Simulation summary

Task: estimate the WC result for zinc titanium nitride (ZnTiN₂) [P3m1, No. 156].
Answer: calculated energy band gap 1.04 eV